DFT results

monoclinic C2H8CdI2N4O2 in P21/c, #14; PBEsol+D3(BJ) (remark: doubtful: it includes the strain energy of another functional's geometry); enthalpy of formation -0.66 eV per atom
tetragonal LuPb in I41/amd, #141; PBEsol; cell volume per atom 25.7 Å3/atom